First-principles data

Calculations on La6CoTe2 (P31m) with r²SCAN+SOC yield a D(E) averaged from about 0.4 eV below to about 0.4 eV above EF of 1.039 states/eV per atom.

With HSE06, we obtain for substitutional Al in Ag (1 of 27 replaced) (remark: doubtful) a D(E) averaged from about 0.4 eV below to about 0.4 eV above EF of 0.292 states/eV per atom.

With r2SCAN, we obtain for a neutral Cr vacancy (site 1 of 2) in CrIr2Rh (Amm2) (32-atom cell) a D(E) averaged from about 0.4 eV below to about 0.4 eV above EF of 0.916 states/eV per atom, a spin polarization near the Fermi level of 30.23 %, a M_tot per cell of 8.173 μ_B and a maximum site-projected spin moment of 2.458 μ_B.

With vdW-DF3-opt1, we obtain for Pt₅Pd₃ (No. 166) a D(E) averaged from about 0.4 eV below to about 0.4 eV above EF of 1.612 states/eV per atom.

Calculations on TiMo2Ge6 (C222) with PBEsol yield a D(E) averaged from about 0.4 eV below to about 0.4 eV above EF of 0.407 states/eV per atom.

Calculations on a neutral Hf vacancy (site 1 of 7) in Hf7TaC6N2 (Cm) (48-atom cell) with r²SCAN+SOC yield a D(E) averaged from about 0.4 eV below to about 0.4 eV above EF of 0.171 states/eV per atom.

Calculations on a Ga-on-Al substitution in La₆Al₂NO (No. 225) (1 of 8 replaced) with r²SCAN+SOC yield a D(E) averaged from about 0.4 eV below to about 0.4 eV above EF of 0.526 states/eV per atom.

Calculations on the neutral Pd vacancy (site 1 of 2) in Sc₅Pd₄Au (No. 123) (40 atoms per supercell) with PBEsol yield a D(E) averaged from about 0.4 eV below to about 0.4 eV above EF of 0.763 states/eV per atom.

Calculations on the neutral Pd vacancy (13-fold site) in Pd₃Ag₂Al (No. 12) (36 atoms per supercell) with r2SCAN yield a D(E) averaged from about 0.4 eV below to about 0.4 eV above EF of 0.262 states/eV per atom.

With r2SCAN, we obtain for the neutral C vacancy (site 3 of 8) in TaSiC₂ (No. 160) (48 atoms per supercell) a D(E) averaged from about 0.4 eV below to about 0.4 eV above EF of 0.280 states/eV per atom.

With r²SCAN+SOC, we obtain for Y₂RuFeSi₂ (No. 115) a D(E) averaged from about 0.4 eV below to about 0.4 eV above EF of 0.699 states/eV per atom.

Calculations on a Te-on-Se substitution (site 2 of 2) in W₃ReS₄Se₄ (No. 25) (1 of 8 replaced) with LDA yield a D(E) averaged from about 0.4 eV below to about 0.4 eV above EF of 0.230 states/eV per atom, a M_tot per cell of 0.004 μ_B and a maximum site-projected spin moment of 0.001 μ_B.